With harmonic phonons in HSE06 (as a correction to r²SCAN's), we obtain for LiCuS2 (Pnnm) (element: Cu) a one-dimensional root-mean-square displacement of copper at 0 K (HSE06) of 0.0469 Å and a one-dimensional root-mean-square displacement of copper at 298 K (HSE06) of 0.107 Å.